Calculated properties

| compound | symmetry | theory | remark | result |
|---|---|---|---|---|
| orthorhombic Co5Ga intermetallic | Cmmm | PBEsol | without LO-TO splitting | highest Γ-point phonon frequency 274 cm-1 |
| triclinic K3ZnF6 (potassium zinc fluoride) | P-1 | r2SCAN+D3(BJ) | - | mean atomic volume 16.0 Å3/atom |
| InAl4SbP4 | Cm | r²SCAN | - | ε∞ (isotropic average) 8.456; directionally averaged long-wavelength refractive index 2.908 |
| MgIn2SiO6 | R-3 | SCAN+rVV10 | - | mean atomic volume 10.1 Å3/atom |
| cubic Ag3NbSe4 (silver niobium selenide) | P-43m | PET-MAD-S 1.6+D3(BJ) (machine-learned potential) | - | polycrystalline P-wave velocity 2.504 km s⁻¹; vt (polycrystal) 1.351 km s⁻¹; ΘD (elastic) 146.1 K |
| Mo3Ni2 | C2/m | SevenNet-l3i5 (machine-learned potential) | - | enthalpy of formation -0.01 eV atom⁻¹ |
| monoclinic Mg2Rh intermetallic | C2/c | PBEsol | - | intrinsic resistivity at 300 K 13.9 micro-ohm cm |
| tetragonal WZnAl2 intermetallic | I-4m2 | mBEEF | - | enthalpy of formation -0.12 eV atom⁻¹ |